Calculated properties

With HSE06+SOC, we obtain for electrons in Hf3Ir5B2 (P4/mbm) a thermopower at 300 K for a doping level of 1e+21 cm⁻³ of 0 μV/K.